| crystal | space group | system | theory | result | measured |
|---|---|---|---|---|---|
| hexagonal RhCo | P$\bar{6}$m2 | - | MACE-MPA-0 (machine-learned potential) | shear modulus (Hill average) 116.7 GPa; Young's modulus (Hill average) 298.7 GPa; elastic constant C11 406.7 GPa; elastic constant C12 157.3 GPa; elastic constant C13 125.9 GPa; elastic constant C33 406.1 GPa | - |
| orthorhombic Ru$_4$IrCu$_3$Al$_6$ | Amm2 | Ga substituting for Al (Ga$_{\mathrm{Al}}$) (site 3 of 6), 8.33% Ga-doped | r²SCAN | density of states within about 0.4 eV of the Fermi level 0.454 states/eV per atom | - |
| tetragonal SnGe$_2$N$_4$ | I$\bar{4}$2d | - | GGA-PBE | computed band gap 0.70 eV | - |
| MgCdZn2O4 | Amm2 | - | PBE+D3 | volume 13.8 Å³ per atom | - |
| orthorhombic SrAg$_2$Hg | Cmcm | (001) face, 7.5-Å-thick slab | GGA-PBE | computed band gap 0.00 eV | - |
| monoclinic Si$_2$Se$_3$S | Cm | - | RPBE+D3 | mean electron effective mass 0.67 electron masses | - |
| orthorhombic TiSiO$_4$ | Cmmm | neutral native O interstitial (O$_{\mathrm{i}}$), 24 atoms/cell | HSE | computed widest gap near the Fermi level 3.103 eV; computed gap between filled and empty levels 3.103 eV | - |
| WMo$_2$S$_6$ | - | neutral W-on-Mo antisite (W$_{\mathrm{Mo}}$) in a sheet, 36 atoms/cell | GGA-PBEsol | computed widest gap near the Fermi level 1.737 eV; computed gap between filled and empty levels 1.737 eV | - |
| monoclinic GaAlSb$_2$ | Cm | - | PET-MAD-S 1.6 (machine-learned potential) | formation energy 0.07 eV per atom | - |
| Hf2SSe3 | Pm | sheet, 2 layers | PET-MAD-S 1.6+D3(BJ) (machine-learned potential) | cleavage energy 0.35 J/m² | - |
| tetragonal Ba$_6$SiGeO$_{10}$ | I$\bar{4}$2m | - | SCAN | computed band gap 3.81 eV | - |
| rock salt LiCl | - | - | r²SCAN+D3(BJ) | formation energy -2.15 eV per atom | formation enthalpy -408.27 kJ/mol (powder, 298.15 K, solution calorimetry) |
| SnSi5C6 | P3m1 | N substituting for C (site 1 of 6), 1 in 18 | PET-MAD-S 1.6 (machine-learned potential) | substitution energy -1.09 eV | - |
| Hg2STe | R3m | (11-20) surface, 4.3 Å film | PET-MAD-S 1.6 (machine-learned potential) | surface energy 0.13 J/m² | - |
| trigonal Al$_2$AsSb | P3m1 | - | GGA-PBEsol | computed band gap 0.28 eV | - |
| RbZnCl3 | P63/mmc | - | optB88-vdW | shear modulus (Hill average) 7.15 GPa; Young's modulus (Hill average) 19.49 GPa; elastic constant C11 43.73 GPa; elastic constant C12 15.72 GPa; elastic constant C13 9.34 GPa; elastic constant C33 57.59 GPa | - |